Computed values

CdTe (space group #160) by PET-OMat-S (machine-learned potential) -> isotropic shear modulus μ (Hill approximation) 13.02 GPa, E_Hill 34.54 GPa, elastic stiffness constant C11 51.88 GPa, elastic stiffness constant C12 26.54 GPa, elastic stiffness constant C13 20.47 GPa, elastic stiffness constant C33 59.05 GPa; vs experiment: CdTe (F-43m): shear modulus 14.2 GPa, Young's modulus 38 GPa (polycrystal, 298 K)
CeIrAl4Sn2 (space group P4/mmm) by PET-OMat-S (machine-learned potential) -> isotropic shear modulus μ (Hill approximation) 28.18 GPa, E_Hill 75.16 GPa, elastic stiffness constant C11 128.9 GPa, elastic stiffness constant C12 42.93 GPa, elastic stiffness constant C13 64.44 GPa, elastic stiffness constant C33 83.71 GPa
ZrNb2WC4 (space group C2/m) by SevenNet-l3i5 (machine-learned potential) -> isotropic shear modulus μ (Hill approximation) 134.5 GPa, E_Hill 345.1 GPa, VRH Poisson's ratio 0.283, longitudinal wave speed c_L in a polycrystal 7.002 km/s, S-wave velocity of the polycrystalline material 3.851 km/s, θ_D from the mean sound velocity 563.7 K
MnLiNa2H6 (space group #164) by PBEsol -> isotropic shear modulus μ (Hill approximation) 12.25 GPa, E_Hill 30.08 GPa, elastic stiffness constant C11 45.62 GPa, elastic stiffness constant C12 10.51 GPa, elastic stiffness constant C13 -2.74 GPa, elastic stiffness constant C33 64.74 GPa
Y4PdAu2Zn (space group R-3m), on the lattice of Y4PdCu2Zn by MACE-MPA-0 (machine-learned potential) -> isotropic shear modulus μ (Hill approximation) 37.02 GPa, E_Hill 98.30 GPa, elastic stiffness constant C11 147.7 GPa, elastic stiffness constant C12 72.85 GPa, elastic stiffness constant C13 65.89 GPa, elastic stiffness constant C33 151.3 GPa
ScSbS (space group #129) by PET-OMat-S (machine-learned potential) -> isotropic shear modulus μ (Hill approximation) 22.54 GPa, E_Hill 61.26 GPa, elastic stiffness constant C11 123.3 GPa, elastic stiffness constant C12 85.16 GPa, elastic stiffness constant C13 25.18 GPa, elastic stiffness constant C33 137.9 GPa
TaPb2ScO6 (space group #14) by PBEsol -> isotropic shear modulus μ (Hill approximation) 67.86 GPa, E_Hill 179.5 GPa, energy per atom referenced to the Fm-3m structure -21.00 meV atom⁻¹, VRH Poisson's ratio 0.323, longitudinal wave speed c_L in a polycrystal 5.287 km/s
NbRuCoAl (space group Pmmm) by PET-OMat-S (machine-learned potential) -> isotropic shear modulus μ (Hill approximation) 77.61 GPa, E_Hill 205.9 GPa, VRH Poisson's ratio 0.326, longitudinal wave speed c_L in a polycrystal 6.063 km/s, S-wave velocity of the polycrystalline material 3.079 km/s, θ_D from the mean sound velocity 424.3 K
Al3Ga3InAs7 (space group #160), at the lattice parameters of InGa3Al3P7 by r2SCAN -> isotropic shear modulus μ (Hill approximation) 43.80 GPa, E_Hill 116.2 GPa, elastic stiffness constant C11 179.8 GPa, elastic stiffness constant C12 81.55 GPa, elastic stiffness constant C13 72.31 GPa
Ir3V (space group #139) by PET-OMat-S (machine-learned potential) -> isotropic shear modulus μ (Hill approximation) 191.8 GPa, E_Hill 479.2 GPa, elastic stiffness constant C11 489.3 GPa, elastic stiffness constant C12 241.5 GPa, elastic stiffness constant C13 219.3 GPa, elastic stiffness constant C33 527.3 GPa
Bi2Zn4CsAs (space group #123) by r2SCAN (remark: doubtful: the cell is unstable against strain in DFT) -> isotropic shear modulus μ (Hill approximation) 12.24 GPa, E_Hill 32.24 GPa, elastic stiffness constant C11 50.02 GPa, elastic stiffness constant C12 29.43 GPa, elastic stiffness constant C13 19.16 GPa, elastic stiffness constant C33 36.11 GPa
Bi2BaO4 (space group #227) by MACE-MPA-0 (machine-learned potential) -> isotropic shear modulus μ (Hill approximation) 26.47 GPa, E_Hill 72.14 GPa, elastic stiffness constant C11 111.0 GPa, elastic stiffness constant C12 75.80 GPa, elastic stiffness constant C44 34.82 GPa, VRH Poisson's ratio 0.363
HgLi2SiS3Se (space group #9) by PET-OMat-S (machine-learned potential) -> isotropic shear modulus μ (Hill approximation) 16.62 GPa, E_Hill 43.29 GPa, ω_max(Γ) of the simulation cell 542.9 1/cm, total energy with respect to the Cm configuration with 67% unlike-atom pairs 7.144 meV atom⁻¹, VRH Poisson's ratio 0.303, longitudinal wave speed c_L in a polycrystal 3.889 km/s
CrV2NbN4 (space group #65) by PET-OMat-S (machine-learned potential) -> isotropic shear modulus μ (Hill approximation) 94.97 GPa, E_Hill 253.2 GPa, VRH Poisson's ratio 0.333, longitudinal wave speed c_L in a polycrystal 7.523 km/s, S-wave velocity of the polycrystalline material 3.765 km/s, θ_D from the mean sound velocity 596.2 K
Hg4Be3Se2Te5 (space group R3m) by PET-OMAD-S (machine-learned potential) -> isotropic shear modulus μ (Hill approximation) 17.24 GPa, E_Hill 46.15 GPa, elastic stiffness constant C11 63.30 GPa, elastic stiffness constant C12 32.57 GPa, elastic stiffness constant C13 36.06 GPa, elastic stiffness constant C33 105.6 GPa
Fe6In2N (space group Fm-3m) by MACE-MPA-0 (machine-learned potential) -> isotropic shear modulus μ (Hill approximation) 65.52 GPa, E_Hill 173.1 GPa, elastic stiffness constant C11 212.6 GPa, elastic stiffness constant C12 134.9 GPa, elastic stiffness constant C44 92.99 GPa, VRH Poisson's ratio 0.321
Al2ZnGeO6 (space group #146) by SevenNet-l3i5+D3(BJ) (machine-learned potential) -> isotropic shear modulus μ (Hill approximation) 105.4 GPa, E_Hill 270.2 GPa, elastic stiffness constant C11 383.9 GPa, elastic stiffness constant C12 156.2 GPa, elastic stiffness constant C13 107.2 GPa, elastic stiffness constant C33 355.2 GPa
RhBaO6Br (space group #149), at the lattice parameters of BaRhO6I by r2SCAN -> isotropic shear modulus μ (Hill approximation) 41.37 GPa, E_Hill 105.6 GPa, elastic stiffness constant C11 173.6 GPa, elastic stiffness constant C12 68.12 GPa, elastic stiffness constant C13 35.44 GPa, elastic stiffness constant C33 111.4 GPa
Mo2IrCo2Pt3 (space group Pmm2) by PET-OMat-S (machine-learned potential) -> isotropic shear modulus μ (Hill approximation) 106.9 GPa, E_Hill 279.9 GPa, VRH Poisson's ratio 0.309, longitudinal wave speed c_L in a polycrystal 4.954 km/s, S-wave velocity of the polycrystalline material 2.606 km/s, θ_D from the mean sound velocity 357.2 K
Sc4FeZn3 (space group P4/mmm) by PET-OMat-S (machine-learned potential) -> isotropic shear modulus μ (Hill approximation) 37.36 GPa, E_Hill 96.31 GPa, elastic stiffness constant C11 119.8 GPa, elastic stiffness constant C12 48.24 GPa, elastic stiffness constant C13 62.77 GPa, elastic stiffness constant C33 97.84 GPa
Ag2ScAsS4 (space group #10) by PBEsol -> isotropic shear modulus μ (Hill approximation) 23.52 GPa, E_Hill 64.71 GPa, median energy of optical transitions 2.562 eV, VRH Poisson's ratio 0.376, longitudinal wave speed c_L in a polycrystal 4.744 km/s, S-wave velocity of the polycrystalline material 2.117 km/s
Na2PdBr6 (space group R-3) by PET-OMat-S+D3(BJ) (machine-learned potential) -> isotropic shear modulus μ (Hill approximation) 9.18 GPa, E_Hill 23.81 GPa, elastic stiffness constant C11 36.63 GPa, elastic stiffness constant C12 15.69 GPa, elastic stiffness constant C13 13.14 GPa, elastic stiffness constant C33 23.83 GPa
Al3Rh2Mo (space group #123) by PET-OMat-S (machine-learned potential) -> isotropic shear modulus μ (Hill approximation) 75.09 GPa, E_Hill 197.7 GPa, elastic stiffness constant C11 250.0 GPa, elastic stiffness constant C12 164.2 GPa, elastic stiffness constant C13 135.9 GPa, elastic stiffness constant C33 246.4 GPa
LuBaTe2H (space group #123) by PET-MAD-S 1.6 (machine-learned potential) -> isotropic shear modulus μ (Hill approximation) 28.57 GPa, E_Hill 69.66 GPa, elastic stiffness constant C11 104.5 GPa, elastic stiffness constant C12 23.84 GPa, elastic stiffness constant C13 9.38 GPa, elastic stiffness constant C33 82.84 GPa
In3GaN4 (space group I-42m) by PBEsol -> isotropic shear modulus μ (Hill approximation) 62.56 GPa, E_Hill 164.2 GPa, elastic stiffness constant C11 193.1 GPa, elastic stiffness constant C12 122.8 GPa, elastic stiffness constant C13 123.2 GPa, elastic stiffness constant C33 190.1 GPa
K5AuAs2 (space group R-3m) by MACE-MPA-0 (machine-learned potential) -> isotropic shear modulus μ (Hill approximation) 6.97 GPa, E_Hill 18.50 GPa, elastic stiffness constant C11 31.26 GPa, elastic stiffness constant C12 15.97 GPa, elastic stiffness constant C13 6.11 GPa, elastic stiffness constant C33 41.69 GPa
BiIn2CuSe2 (space group #119) by r2SCAN -> isotropic shear modulus μ (Hill approximation) 17.95 GPa, E_Hill 48.04 GPa, elastic stiffness constant C11 82.88 GPa, elastic stiffness constant C12 27.27 GPa, elastic stiffness constant C13 41.39 GPa, elastic stiffness constant C33 60.07 GPa
Cs4MgCdGe2 (space group C2/m), on the lattice of Cs4MgCdPb2 by PET-MAD-S 1.6+D3(BJ) (machine-learned potential) -> isotropic shear modulus μ (Hill approximation) 3.30 GPa, E_Hill 8.05 GPa, VRH Poisson's ratio 0.221, longitudinal wave speed c_L in a polycrystal 1.617 km/s, S-wave velocity of the polycrystalline material 0.967 km/s, θ_D from the mean sound velocity 87.72 K
SrAu3Ni2 (space group P6/mmm) by SevenNet-0 (machine-learned potential) -> isotropic shear modulus μ (Hill approximation) 40.27 GPa, E_Hill 109.3 GPa, elastic stiffness constant C11 176.5 GPa, elastic stiffness constant C12 92.41 GPa, elastic stiffness constant C13 96.95 GPa, elastic stiffness constant C33 232.3 GPa
K5AuP2 (space group R-3m) by PBEsol -> isotropic shear modulus μ (Hill approximation) 9.13 GPa, E_Hill 24.05 GPa, elastic stiffness constant C11 38.60 GPa, elastic stiffness constant C12 19.05 GPa, elastic stiffness constant C13 6.62 GPa
PdCo6Rh (space group #187) by PET-OMat-S (machine-learned potential) -> isotropic shear modulus μ (Hill approximation) 79.33 GPa, E_Hill 201.2 GPa, elastic stiffness constant C11 244.0 GPa, elastic stiffness constant C12 102.1 GPa, elastic stiffness constant C13 78.17 GPa, elastic stiffness constant C33 298.9 GPa
CsInCdCl6 (space group P312) by PBEsol -> isotropic shear modulus μ (Hill approximation) 6.15 GPa, E_Hill 16.44 GPa, elastic stiffness constant C11 31.30 GPa, elastic stiffness constant C12 16.35 GPa, elastic stiffness constant C13 11.51 GPa